compound; system; functional; remark; log10 of the net rate per site in s⁻¹ at 150 °C, for this reaction in the absence of competing ones; log10 of the net rate per site in s⁻¹ at 250 °C, for this reaction in the absence of competing ones; log10 of the net rate per site in s⁻¹ at 350 °C, for this reaction in the absence of competing ones
model SiOCH: methylated a-SiO2, 2.8 Si-CH3 nm⁻², 1.4 OH nm⁻²; "reaction Ru(chd)(CO)3 → Ru(chd)(CO)2* + CO (Ru(chd)(CO)3 = tricarbonyl(1,3-cyclohexadiene)ruthenium) at a full inhibitor layer of bis(dimethylamino)dimethylsilane (bound by SiMe2(NMe2)2 + H* → SiC4H12N* + C2H7N; 0.7 per nm²), 1.45 nm² supercell, gas pressure 10 Pa"; transition-state theory on optB88-vdW//r2SCAN+rVV10; "not checked against measurements; a spectator ligand has slipped on or left its metal; from a constrained structure, not a true saddle; one patch of a glass that a learned potential made; the constraint may raise the top; the slab may have a lower form; the true top may be higher; with estimated vibrations"; -19.1; -15.7; -13.4